Simulation summary

amorphous InGaZnO₄ with a low mass density of 5.53 g cm⁻³, Ga atom (bonded to 4 O; 3.93 Å from the defect) at interstitial H (charge +1; as a hydroxyl; nearest metals Zn at 2.4 Å, Ga at 2.6 Å, Ga at 2.6 Å, In at 3.1 Å and Zn at 3.2 Å) by r2SCAN meta-GGA (remark: not checked against measurements; a learned potential made the glass; without the cell's charged background, about 0.2 eV higher per unit of positive charge; with the core hole its sign may differ) -> Ga 1s XPS binding energy shift (initial-state approximation) referenced to the mean of all Ga sites in the defect-free film 0.06 eV, ΔE_B(Ga 1s, initial state) with respect to the same site in the defect-free cell 0.01 eV